Calculated properties

diamond cubic Si in Fd-3m, Sb on Si's site next to interstitial Si, charge 0, spin 1/2, about Cs symmetry
functional: PBEsol on HSE06 geometries
net unpaired spin on all antimony atoms combined: 0.32 electrons
net unpaired spin on all silicon atoms combined: 0.68 electrons